Simulation summary

[Boltzmann equation in r2SCAN] Ca3(BO3)P [P63/mmc]: relative coherence contribution to the lattice thermal conductivity at 300 K (r2SCAN) = 9.90 %, lattice thermal conductivity anisotropy ratio κ_max/κ_min at 300 K (BTE, r2SCAN) = 1.15, lowest directional κL at 300 K (r2SCAN, phonon BTE) = 3.18 W m-1 K-1, mean relative phonon linewidth at 300 K (r2SCAN) = 2.5 %, orientation-averaged phonon thermal conductivity at 300 K from r²SCAN Boltzmann transport calculations = 3.33 W m-1 K-1